compound & symmetry & method & E$_{f}$ [eV per atom] \\
\hline
Al3 As1 Bi4 In2 & No. 160 & vdW-DF2 & -0.1 \\
Nb1 Se4 Ti1 & No. 10 & HSE06+D3(BJ) & -1.1 \\